DFT results

According to r2SCAN, the (11-20) surface of Zn4S3Se (P3m1) (3.8 Å film) has a valence band maximum below the vacuum level of 6.47 eV.
According to HSE06, a two-dimensional crystal of boron nitride (Fmm2, #42) (4 layers) has a valence band maximum below the vacuum level of 6.50 eV.
At the rVV10 level, the MgS₂ (11-20) surface (R-3m, #166) (5.9 Å film) shows a valence band maximum below the vacuum level of 4.94 eV.
According to r2SCAN+D3(BJ), a two-dimensional crystal of ordered W₀.₅Mo₀.₅Te₂ (Cm, #8) (3 layers) (remark: doubtful) has a valence band maximum below the vacuum level of 4.94 eV.